DFT results

- WMnFeB<sub>2</sub> (space group Cmmm, orthorhombic): r2SCAN meta-GGA energy of formation -0.33 eV per atom